First-principles data

Formula & System & Theory & Kinetic energy of the bromine atom's motion normal to the surface at 16.14 fs into the trajectory [eV] & Kinetic energy of the bromine atom's motion normal to the surface at 34.81 fs into the trajectory [eV] & Kinetic energy of the bromine atom's motion normal to the surface at 53.45 fs into the trajectory [eV] & Kinetic energy of the bromine atom's motion normal to the surface at 81.28 fs into the trajectory [eV] & Kinetic energy of the bromine atom's motion normal to the surface at 121.02 fs into the trajectory [eV] \\
\hline
dimerized Si(100) (2×1) with a single Br chemisorbed on every dimer atom & recoil ejection of Br from the surface, T = 0 K, cell area A = 1.18 nm², E$_{recoil}$ = 4.879 eV, outward and ⊥ surface, outermost Br bound to 1 surface Si, single trajectory & r2SCAN molecular dynamics & 4.00 & 2.77 & 1.85 & 0.97 & 0.59 \\